DFT results

| compound | space group | system | method | remark | result | observed |
|---|---|---|---|---|---|---|
| TiZnCd2 | P4/mmm, #123 | on the lattice of TiZnIn2 | r2SCAN | doubtful | νH 0.300; polycrystalline longitudinal sound velocity 3.955 km/s; polycrystalline transverse sound velocity 2.112 km/s; Debye temperature (elastic) 265.4 K | - |
| Cs2NaInF6 double perovskite | - | - | LDA+U | - | νH 0.278; polycrystalline longitudinal sound velocity 4.130 km/s; polycrystalline transverse sound velocity 2.292 km/s; Debye temperature (elastic) 300.4 K | - |
| NbIrSi | F-43m, #216 | on the lattice of NbIrGe | HSE06 | - | νH 0.293; polycrystalline longitudinal sound velocity 5.709 km/s; polycrystalline transverse sound velocity 3.091 km/s; Debye temperature (elastic) 394.3 K | - |
| Mg2Sc6O | Fm-3m | - | HSE06 | - | νH 0.213; polycrystalline longitudinal sound velocity 6.554 km/s; polycrystalline transverse sound velocity 3.955 km/s; Debye temperature (elastic) 472.2 K | - |
| Sr4In6O12S | I-43m, #217 | - | PBEsol | - | νH 0.410; polycrystalline longitudinal sound velocity 4.488 km/s; polycrystalline transverse sound velocity 1.754 km/s; Debye temperature (elastic) 210.8 K | - |
| BaPbGe2O6 | Fm-3m, #225 | on the lattice of SrPbGe2O6 | r2SCAN | - | νH 0.240; polycrystalline longitudinal sound velocity 6.869 km/s; polycrystalline transverse sound velocity 4.015 km/s; Debye temperature (elastic) 592.2 K | - |
| V3PdN | Pm-3m, #221 | - | BEEF-vdW | - | νH 0.309; polycrystalline longitudinal sound velocity 6.914 km/s; polycrystalline transverse sound velocity 3.634 km/s; Debye temperature (elastic) 524.0 K | - |
| AuBiAs | P213, #198 | - | PBEsol | - | νH 0.378; polycrystalline longitudinal sound velocity 3.265 km/s; polycrystalline transverse sound velocity 1.445 km/s; Debye temperature (elastic) 169.6 K | - |
| NbPt2 | Fd-3m, #227 | - | HSE12 | - | νH 0.327; polycrystalline longitudinal sound velocity 5.029 km/s; polycrystalline transverse sound velocity 2.547 km/s; Debye temperature (elastic) 335.7 K | - |
| L12 HfPt3 | Pm-3m, #221 | - | PBEsol | - | νH 0.292; polycrystalline longitudinal sound velocity 4.631 km/s; polycrystalline transverse sound velocity 2.511 km/s; Debye temperature (elastic) 332.8 K | - |
| V3IrN | Pm-3m | - | r2SCAN | - | νH 0.317; polycrystalline longitudinal sound velocity 6.617 km/s; polycrystalline transverse sound velocity 3.429 km/s; Debye temperature (elastic) 501.9 K | - |
| TaRuCoAl | Pmmm, #47 | - | PBEsol | - | νH 0.320; polycrystalline longitudinal sound velocity 5.621 km/s; polycrystalline transverse sound velocity 2.889 km/s; Debye temperature (elastic) 403.1 K | - |
| ZrCu4Cd | F-43m | on the lattice of ZrCu4Zn | HSE06 | - | νH 0.294; polycrystalline longitudinal sound velocity 5.331 km/s; polycrystalline transverse sound velocity 2.881 km/s; Debye temperature (elastic) 397.9 K | - |
| MgLa3O | Pm-3m, #221 | - | PBEsol | - | νH 0.264; polycrystalline longitudinal sound velocity 4.255 km/s; polycrystalline transverse sound velocity 2.410 km/s; Debye temperature (elastic) 270.4 K | - |
| NbAgCu4 | F-43m, #216 | - | LDA | - | νH 0.306; polycrystalline longitudinal sound velocity 5.781 km/s; polycrystalline transverse sound velocity 3.058 km/s; Debye temperature (elastic) 436.5 K | - |
| Cu2Al | I4/mmm, #139 | on the lattice of Ni2Al | HSE06 | doubtful | νH 0.357; polycrystalline longitudinal sound velocity 6.228 km/s | - |
| NbIrCu4 | F-43m | - | PBEsol | - | νH 0.311; polycrystalline longitudinal sound velocity 5.483 km/s; polycrystalline transverse sound velocity 2.872 km/s; Debye temperature (elastic) 412.4 K | - |
| V7Ni | Im-3m, #229 | - | PBEsol | - | νH 0.381; polycrystalline longitudinal sound velocity 6.323 km/s; polycrystalline transverse sound velocity 2.774 km/s; Debye temperature (elastic) 401.6 K | - |
| CaSiS3 | Pm-3m, #221 | - | WC | - | νH 0.276; polycrystalline longitudinal sound velocity 6.819 km/s; polycrystalline transverse sound velocity 3.796 km/s; Debye temperature (elastic) 470.8 K | - |
| C18H19F2FeN6O3S2 | Cc, #9 | - | rVV10 | - | νH 0.344 | - |
| NiBr2 | Pa-3 | - | LDA | not the ground state; doubtful | νH 0.358; polycrystalline longitudinal sound velocity 4.507 km/s; polycrystalline transverse sound velocity 2.117 km/s; Debye temperature (elastic) 270.1 K | - |
| CoNi | Pmma | at 20 GPa | r2SCAN | - | νH 0.340; polycrystalline longitudinal sound velocity 6.842 km/s; polycrystalline transverse sound velocity 3.373 km/s; Debye temperature (elastic) 525.8 K | - |
| tetrafluorosilane | I-43m, #217 | - | rVV10 | - | νH 0.321 | - |
| LiVOsSn | F-43m, #216 | on the lattice of LiNbOsSn | optB88-vdW | - | νH 0.393; polycrystalline longitudinal sound velocity 3.972 km/s; polycrystalline transverse sound velocity 1.667 km/s; Debye temperature (elastic) 221.9 K | - |
| W3Pb | Pm-3n | on the lattice of W3Ge | r2SCAN | - | νH 0.340; polycrystalline longitudinal sound velocity 5.428 km/s; polycrystalline transverse sound velocity 2.676 km/s; Debye temperature (elastic) 360.0 K | - |
| Ti2MoPt | P4/mmm, #123 | - | PBEsol | - | νH 0.370; polycrystalline longitudinal sound velocity 5.135 km/s; polycrystalline transverse sound velocity 2.330 km/s; Debye temperature (elastic) 315.5 K | - |
| KBaP | F-43m | - | HSE06 | - | νH 0.287; polycrystalline longitudinal sound velocity 3.742 km/s; polycrystalline transverse sound velocity 2.046 km/s; Debye temperature (elastic) 203.8 K | - |
| Fe2Al3Sn | Fd-3m | - | PBEsol | - | νH 0.349; polycrystalline longitudinal sound velocity 5.787 km/s; polycrystalline transverse sound velocity 2.787 km/s; Debye temperature (elastic) 381.8 K | - |
| SnGeO4 | I-4 | - | PBEsol | doubtful: two programs disagree under PBEsol | νH 0.291 | - |
| RuSe2 | Pa-3 | - | optB88-vdW | - | νH 0.224; polycrystalline longitudinal sound velocity 5.718 km/s; polycrystalline transverse sound velocity 3.409 km/s; Debye temperature (elastic) 424.8 K | - |
| Sr2CdSeO6 | Fm-3m, #225 | - | HSE06 | - | νH 0.307; polycrystalline longitudinal sound velocity 6.049 km/s; polycrystalline transverse sound velocity 3.192 km/s; Debye temperature (elastic) 454.6 K | - |
| beryllia | Fm-3m, #225 | - | optPBE-vdW | - | νH 0.263 | BeO (P63mc): Poisson's ratio = 0.26 (ceramic) |